Within r²SCAN, a Ga atom (bonded to 4 O; 1.97 Å from the defect) at an O vacancy (charge 0; the missing O was bonded to 2 In, 1 Ga and 1 Zn; nearest metals Ga at 2.0 Å, Zn at 2.5 Å, In at 2.6 Å, In at 2.9 Å and Zn at 3.3 Å) in reduced-density amorphous InGaZnO<sub>4</sub> (ρ = 4.75 g cm⁻³) (remark: such values missed their lab check; a learned potential made the glass) is found to have a quadrupole coupling C_Q of ⁷¹Ga of 21.0 MHz and a field-gradient asymmetry η of 0.63.